Task: estimate the r²SCAN molecular dynamics result for the recoil ejection of HfF from the surface of hydroxylated m-HfO₂ (1̄11) with 2.3/nm² terminal OH and 2.3/nm² bridging OH, subsequently modified by replacing OH with F (3.1/nm²) (simulated at 0 K in a 1.31 nm² cell, one trajectory: HfF (5 Hf-O and 1 Hf-F bonds to the surface, Hf 1.85 Å below the highest atom) kicked as a whole along the outward normal with 22.6 eV) (remark: may be off, as the trajectory didn't conserve energy well).
Answer: increase in potential energy at t = 11.8 fs 1.48 eV, increase in potential energy at t = 22.3 fs 3.35 eV, increase in potential energy at t = 35.8 fs 5.37 eV, increase in potential energy at t = 49.3 fs 8.08 eV, increase in potential energy at t = 65.8 fs 10.91 eV and increase in potential energy at t = 86.8 fs 13.04 eV